DFT results

gaseous FeCp(OH), name: (cyclopentadienyl)(hydroxo)iron
functional: B2GP-PLYP-D3(BJ)//ωB97X-D3(BJ)
remark: not checked against measurements; a ground state's spin is unsure
adiabatic ionization energy: 8.14 eV

gaseous CF3Br, name: bromotrifluoromethane
functional: PBE0-D3(BJ)//ωB97X-D3(BJ)
remark: a structure keeps a stray imaginary mode
adiabatic ionization energy: 11.19 eV